According to DFT-r2SCAN, YAlC (space group Cmcm, no. 63) has a λ⟨ω²⟩ (r2SCAN, with any SOC correction) of 347 meV² and an ω<sub>log</sub> (r2SCAN, with any SOC correction) of 32.1 meV.
According to DFT-r2SCAN, Sc<sub>4</sub>GaS<sub>3</sub> (space group I4/mmm, no. 139) has a λ⟨ω²⟩ (r2SCAN, with any SOC correction) of 163 meV² and an ω<sub>log</sub> of 24.7 meV.
According to Eliashberg theory (on r²SCAN's linear response, with PBEsol's spin-orbit correction), YHg (space group Pm-3m) has a λ⟨ω²⟩ (r2SCAN, with any SOC correction) of 49 meV² and an ω<sub>log</sub> (r2SCAN, with any SOC correction) of 7.1 meV.
At the DFT-r2SCAN level, Y2ZnO2 (space group I4/mmm) shows a λ⟨ω²⟩ (r2SCAN, with any SOC correction) of 149 meV² and an ω<sub>log</sub> (r2SCAN, with any SOC correction) of 13.7 meV.
At the DFT-r2SCAN level, NbRhSi (space group Pnma, no. 62) shows a λ⟨ω²⟩ (r2SCAN, with any SOC correction) of 95 meV² and an ω<sub>log</sub> of 22.3 meV.
According to DFT-r2SCAN, LaMg<sub>4</sub>Cu (space group P-62m, no. 189) has a λ⟨ω²⟩ (r2SCAN, with any SOC correction) of 104 meV² and an ω<sub>log</sub> of 12.8 meV.
According to Eliashberg theory (on r²SCAN's linear response, with PBEsol's spin-orbit correction), SrLa<sub>3</sub>Te<sub>4</sub> (space group Cmmm, no. 65) has a λ⟨ω²⟩ (r2SCAN, with any SOC correction) of 40 meV² and an ω<sub>log</sub> (r2SCAN, with any SOC correction) of 8.9 meV.
According to DFT-r2SCAN, Co<sub>3</sub>Al<sub>3</sub>Si<sub>4</sub> (space group Im-3m, no. 229) has a λ⟨ω²⟩ (r2SCAN, with any SOC correction) of 285 meV² and an ω<sub>log</sub> (r2SCAN, with any SOC correction) of 23.3 meV.
At the DFT-r2SCAN level, Nd<sub>3</sub>As<sub>2</sub>Se (space group Immm, no. 71) shows a λ⟨ω²⟩ (r2SCAN, with any SOC correction) of 71 meV² and an ω<sub>log</sub> of 15.6 meV.
At the DFT-r2SCAN level, inverse perovskite Sc<sub>3</sub>InN shows a λ⟨ω²⟩ (r2SCAN, with any SOC correction) of 210 meV² and an ω<sub>log</sub> of 30.5 meV.
According to DFT-r2SCAN, Ca<sub>2</sub>Ag<sub>5</sub> (space group Ibam, no. 72) has a λ⟨ω²⟩ (r2SCAN, with any SOC correction) of 35 meV² and an ω<sub>log</sub> (r2SCAN, with any SOC correction) of 8.5 meV.
According to DFT-r2SCAN, LaAg<sub>10</sub>Al<sub>2</sub> (space group Fmmm, no. 69) has a λ⟨ω²⟩ (r2SCAN, with any SOC correction) of 77 meV², an ω<sub>log</sub> (r2SCAN, with any SOC correction) of 10.0 meV and a thermodynamic critical field μ₀H_c(T = 0 K) of 0 mT.
At the DFT-r2SCAN level, Nb<sub>2</sub>C (space group P-3m1, no. 164) shows a λ⟨ω²⟩ (r2SCAN, with any SOC correction) of 241 meV² and an ω<sub>log</sub> of 21.6 meV.
According to DFT-r2SCAN, D019 Ti<sub>3</sub>Al has a λ⟨ω²⟩ (r2SCAN, with any SOC correction) of 144 meV² and an ω<sub>log</sub> (r2SCAN, with any SOC correction) of 22.8 meV.
According to DFT-r2SCAN, Cu<sub>5</sub>Ge (space group R32, no. 155) has a λ⟨ω²⟩ (r2SCAN, with any SOC correction) of 92 meV² and an ω<sub>log</sub> (r2SCAN, with any SOC correction) of 14.2 meV.
At the Eliashberg theory (on r²SCAN's linear response, with PBEsol's spin-orbit correction) level, In<sub>3</sub>Te<sub>2</sub> (space group R-3m, no. 166) shows a λ⟨ω²⟩ (r2SCAN, with any SOC correction) of 46 meV² and an ω<sub>log</sub> of 8.3 meV.